First-principles data

Calculations on Ca2NiPtN (P4/mmm) with DFT (PBEsol) yield a single-crystal elastic constant C33 of 323.6 GPa, a single-crystal elastic constant C44 of 36.29 GPa, an orientationally averaged unscreened plasma frequency of 3.638 eV, an intraband plasma energy for polarisation parallel to the basal plane of 1.507 eV, an intraband plasma energy for polarisation parallel to the c axis of 5.929 eV and an orientationally averaged ρλ figure of merit of 18.75 10⁻¹⁶ Ω m².

Calculations on K$_3$H$_2$Cl (P-3m1) with DFT (PBEsol) yield a single-crystal elastic constant C33 of 26.76 GPa, a single-crystal elastic constant C44 of 12.08 GPa, a Poisson's ratio ν$_H$ in the Hill approximation of 0.231, a longitudinal acoustic velocity (polycrystalline average) of 4.074 km s⁻¹, a v$_t$ (polycrystal) of 2.409 km s⁻¹ and a Debye temperature Θ$_D$ from the average sound velocity of 271.5 K.